Computed values

vacancy-compensated Al-doped Hf0.5Zr0.5O2 in the antipolar Pbca structure, 6.25% Al on cation sites, 1.56% V_O on O sites, +2% biaxial strain relative to the polar phase's (001) plane, lowest-energy orientation for this phase, one Hf15Zr15Al2O63 SQS cell by r²SCAN+rVV10 → CN_eff(O) 3.3, average bond length of O 2.130 Å
a-In-Zn-O (cation ratio In:Zn = 1:1), Zn atom (bonded to 4 O at 1.91 to 2.07 Å) (the lower in coupling of 2 such), pristine structure from quench run 4 by r2SCAN meta-GGA (remark: such values missed their lab check; a learned potential made the glass; the sign means little, as η is near 1) → ⁶⁷Zn NMR quadrupolar coupling parameter C_Q 17.8 MHz, EFG asymmetry parameter η 0.95
isolated Sc⁰–Sb⁰ atom pair, zero of energy at infinitely separated atoms, lowest electronic state obtained by scalar-relativistic CCSD(T) (remark: not checked against measurements) → potential energy of interaction with the atoms 2 Å apart 1.543 eV, potential energy of interaction with the atoms 2.2 Å apart -0.754 eV, potential energy of interaction with the atoms 2.4 Å apart -1.553 eV
ZnInGaO4 (indium gallium zinc oxide) (space group R3m), arsenic at the oxygen position (As_O), at the 3a Wyckoff position, nearest neighbours 1 Ga + 3 Zn, d_avg = 1.98 Å, growth conditions most favourable for incorporation, Δμ(As) = 0 eV, Δμ(O) = -2.57 eV, zero = pure element by r²SCAN with HSE06 band edges (remark: an unsure finite-size correction; not checked against measurements) → formation energy in the +5 charge state with the Fermi level at the valence band maximum -6.62 eV, formation energy in the +4 charge state with the Fermi level at the valence band maximum -4.11 eV, formation energy in the +3 charge state with the Fermi level at the valence band maximum -2.32 eV
GaN (gallium nitride), nitrogen–boron complex (N_i–B_Ga), charge +1, spin 1, about Cs symmetry, nucleus: Ga with 4 N at 1.89 to 2.12 Å, 2.12 Å from the atom with the most spin by HSE06 hybrid DFT (remark: the isotropic part lacks core polarization) → ⁶⁹Ga isotropic hyperfine coupling 2.30 MHz, b(⁶⁹Ga) (axial hf term, A∥ = a + 2b) 3.40 MHz
HfO2(001) (monoclinic, clean surface), ordered monolayer of the amine C4H11N (R-NH2 → RNH2*, R = butyl), coverage 3.79 molecules nm⁻², 1 per surface cell by BEEF-vdW on rev-vdW-DF2 geometries (remark: not checked against measurements) → SAM formation energy per molecule vs the unfunctionalized surface and gas-phase precursor (negative if exothermic) -1.35 eV
Si(100)-2×1 saturated with one OH and one H per dimer (OH groups aligned on one side of the row), loss peak (mostly the O-H stretch of OH bonded to Si) in the infrared difference spectrum (after less before, reacting groups only, field normal to the surface, 20 cm-1 line width) of the step O-H* + HfCl4 → O-HfCl3* + HCl, simulation cell of 1.2 nm² by r²SCAN+rVV10 (remark: not checked against measurements; this method's intensities are noisy on Si and Ge, and weak ones by twofold or more; the product may have lower forms) → equivalent single-line IR intensity of the bleach (peak-height basis, per cell) 40 km/mol
4-layer stack of H-MoTe2 in AbA BcB CbC BcB stacking, stacking written from the bottom layer up, anion sites capitalized by r²SCAN+rVV10 (remark: not checked against measurements) → ⟨φ⟩_2 − ⟨φ⟩_1 (layer averages of the electrostatic potential at the atoms, numbered from the lowest layer) -43.0 mV, upward e⁻ transfer (layer 1 → layer 2) 1.43 ×10¹² cm⁻², ⟨φ⟩_3 − ⟨φ⟩_2 (layer averages of the electrostatic potential at the atoms, numbered from the lowest layer) -1.1 mV, upward e⁻ transfer (layer 2 → layer 3) -0.02 ×10¹² cm⁻², ⟨φ⟩_4 − ⟨φ⟩_3 (layer averages of the electrostatic potential at the atoms, numbered from the lowest layer) -6.7 mV, upward e⁻ transfer (layer 3 → layer 4) 0.12 ×10¹² cm⁻²
gaseous GeMe3(NCO) by PBE0-D3(BJ) → molecular dipole moment 3.92 D, orbital energy of the HOMO -7.87 eV, computed HOMO-LUMO separation 7.43 eV, E_ZPE 324.5 kJ mol⁻¹, S⦵(298 K) 433 J/(mol K), strongest IR band position (harmonic) 2359 cm⁻¹
gas-phase reaction B(iPr)Cl2 → BHCl2 + propene by r²SCAN-D4//PBE0-D3(BJ) (remark: not checked against measurements) → ΔH_rxn at 298 K 132.6 kJ mol⁻¹
ScCoB4 (space group Pbam), r2SCAN structure, axes c < a < b by DFT (PBEsol) → product of bulk resistivity and electron mean free path for current along a, with constant mean free path 18.1 ×10⁻¹⁶ Ω m², ρλ along the b axis at constant λ 17.8 ×10⁻¹⁶ Ω m², resistivity–mean free path product for transport along c, constant-λ approximation 18.9 ×10⁻¹⁶ Ω m², ρλ product (constant mean free path, from the direction-averaged conductivity) 18.2 ×10⁻¹⁶ Ω m²
silanol-terminated alpha-cristobalite SiO2 (101) surface, 4.9 OH nm⁻², all single silanols, etch step (*O)2(*S)SiF + HF(g) + H2O(g) → (*O)(*S)SiF2 + *OH + H2O(g) (HF breaking the Si-O back bond, with H2O as the proton's relay; S in place of one of the site's O neighbours), cell area 1.63 nm² by rev-vdW-DF2//r²SCAN+rVV10 (remark: r2SCAN+rVV10 missed its lab check on barriers) → ΔE‡ relative to the adsorbed state 1.20 eV, TS energy relative to separated reactants 0.00 eV, reverse barrier from the adsorbed products 0.22 eV
a-InGaZnO (In:Ga:Zn = 2:1:1), In atom (bonded to 6 O at 2.13 to 2.65 Å), pristine structure from quench run 6 by r²SCAN with semicore states (remark: such values missed their lab check, which had only other elements; a learned potential made the glass) → ¹¹⁵In C_Q -133 MHz
H2SO4-aided aqueous reaction of water with the SiO2 model cluster Si(OSiH3)2(OH)-OSiH3 that breaks the Si–O bond, microsolvated by 3 additional H2O, c(preassociated etchant) = 1 mol/L, associative path by ωB97M-V/SMD//B3LYP-D4 (remark: this method missed its lab check) → Gibbs free energy of activation ΔG‡ at 25 °C for the greatest climb from the reactants or any previously reached minimum 73.6 kJ mol⁻¹, log10 of the reaction rate per bond in 1/s from the Eyring equation at 25 °C with the preassociated etchant complex at 1 M -0.1
Cl-covered Si(001)-2×1, reaction GeH2(g) + Cl* → GeH2Cl* (insertion in a surface bond) at a surface Ge atom next to Ge, 2.36 nm² cell by HSE06-D3(BJ)//r²SCAN+rVV10 (remark: not checked against measurements; a barrierless path may exist) → transition-state energy relative to the adsorbed state 0.07 eV, transition state energy with respect to the isolated reactants -0.57 eV, E_a,rev 1.79 eV, overall energy barrier (largest rise from any state to a later one) 0.07 eV
an adlayer of CH3O on Ru(10-11), 0.93 nm² cell by r²SCAN+rVV10//rev-vdW-DF2 → coverage-dependent average formation energy per adsorbate, θ = 9.7 nm⁻², relative to CH4, H2O and H2 in the gas phase 0.56 eV, coverage-dependent average formation energy per adsorbate, θ = 10.8 nm⁻², relative to CH4, H2O and H2 in the gas phase 0.81 eV
formation of the SiCl2⁺/Cl⁻ ion pair in electron collisions with free SiCl3 molecules by PBE0-D3(BJ)//ωB97X-D3(BJ) (remark: not checked against measurements) → thermochemical threshold E_th(0 K) 8.93 eV
amorphous Si3N4 with 4.3 NH2 and 4.3 NH per nm², carrying the product of N-H* + WCl5 → N-WCl4* + HCl, reaction WCl4* + H2 → WHCl3* + HCl, 1.16 nm² cell by r²SCAN+rVV10 (remark: one patch of a glass that a learned potential made; the slab has a lower form) → W–H separation at the saddle point for the bond that forms 1.92 Å, transition-state distance of the cleaved H-H bond 0.87 Å, W–Cl separation at the saddle point for the bond that breaks 3.26 Å, lower bound on the imaginary frequency of the transition state 263 cm⁻¹, ΔZPE‡ relative to the separated reactants 0.12 eV
(0001) graphite surface, one impact of a neutral 36 eV Ar atom, normal incidence, impact parameters 0.70 and 0.72 Å to two top-layer C atoms, slab at 0 K, depth measured from the topmost host atom, positive inward by r²SCAN molecular dynamics (remark: one trajectory, not a mean) → ΔE_pot(t = 1 fs) -0.02 eV, ΔE_pot(t = 5.9 fs) 0.31 eV, ΔE_pot(t = 10.9 fs) 3.00 eV, ΔE_pot(t = 16.4 fs) 12.40 eV, ΔE_pot(t = 19 fs) 16.78 eV, ΔE_pot(t = 25.4 fs) 19.23 eV
monoclinic (P21/c) ZrO2 with La on 12.5% of the cation sites and compensating vacancies on 3.12% of the O sites, with the dopants filling adjacent cation planes in turn, normal to the polar phase's a axis, stress-free, Zr28La4O62 cell by r²SCAN+rVV10 → average Born effective charge of La 4.25 e, average Born effective charge of Zr 5.26 e, average Born effective charge of O -2.65 e
the reaction CH3CHCH2* → CH2CHCH2* + H* on Ni-terminated δ-Ni2Si(100) (axes b < a < c) by rev-vdW-DF2 → length of the breaking C-H bond in the transition state 1.58 Å, absolute value of the transition-state imaginary frequency, frozen slab 887 cm⁻¹, net atomic Bader charges summed over the adsorbate in the transition state -0.19 e, zero-point energy correction to the forward activation energy -0.16 eV
O interstitial in an electrode/dielectric/electrode stack of amorphous Al2O3 between TaN(001), 1.9 angstrom from the electrode's outer atomic plane at interface no. 1, 8.0×10¹³ per square centimetre by HSE06 hybrid DFT (remark: one site in one model; another form of the defect shifts it differently; only its sign was checked against measurements) → change in electron barrier height, ΔΦ_B,n (positive = higher EWF) 0.60 eV
gaseous MoCl(OH)⁺, quartet, cation of: chloro(hydroxo)molybdenum by ωB97X-D3(BJ) → harmonic normal-mode frequency no. 1 of 6 counted from the lowest 114 cm⁻¹, harmonic normal-mode frequency no. 2 of 6 counted from the lowest 482 cm⁻¹, harmonic normal-mode frequency no. 3 of 6 counted from the lowest 484 cm⁻¹, harmonic normal-mode frequency no. 4 of 6 counted from the lowest 641 cm⁻¹, harmonic normal-mode frequency no. 5 of 6 counted from the lowest 848 cm⁻¹, harmonic normal-mode frequency no. 6 of 6 counted from the lowest 3766 cm⁻¹
gaseous MoF2Cl2, name: dichlorodifluoromolybdenum by ωB97M-V without VV10//ωB97X-D3(BJ) → dipole moment μ 0.30 D